Q: What does MACE-MPA-0 (machine-learned potential) give for AgBO2 [Cc] (remark: doubtful: it relaxed to a cell whose proportions differ from the given one's by over 8%; without LO-TO splitting)?
A: The ω_max(Γ) is 1338 1/cm.